First-principles data

GGA-PBE gives HfZr2TiSi8 (No. 8) a lattice constant a of 7.328 Å, a lattice parameter b of 7.301 Å, a cell length c of 7.467 Å, a calculated density of 5.432 g/cm³, a ⟨dNN⟩ of 2.551 Å and an interaxial angle β in the conventional cell of 104.2 °.